Compound & Case & Theory & Remark & Soft-mode frequency (E ∥ a) [cm-1] & Soft-mode frequency (E ∥ b) [cm-1] & Wavenumber of the soft transverse optical phonon polarised along c [cm-1] & Soft-mode fraction of the ionic dielectric tensor component ε_ion,aa & Soft-mode fraction of the ionic dielectric tensor component ε_ion,bb & Soft-mode share of the c-axis lattice permittivity \\
\hline
Ruddlesden-Popper Sr4Ti3O10 with 2 Ca for Sr in 2 formula units & lowest arrangement found, stress-free, space group Pc, the ideal Ruddlesden-Popper cell's axes a ≤ b & PBEsol & the same calculation in r2SCAN+rVV10 missed its lab check; the Ruddlesden-Popper cell can't hold tilts that may lower it; the cell is polar, so this may be a frozen ferroelectric's response & 65 & 65 & 180 & 0.31 & 0.31 & 0.10 \\
(Zn, Ta) co-doped anatase TiO₂ (4 Zn_Ti + 8 Ta_Ti in 12 f.u.) & lowest arrangement found, stress-free, space group P-1, the ideal anatase cell's axes a ≤ b & LDA & the same calculation in r2SCAN+rVV10 missed its lab check & 235 & 176 & 163 & 0.12 & 0.13 & 0.12 \\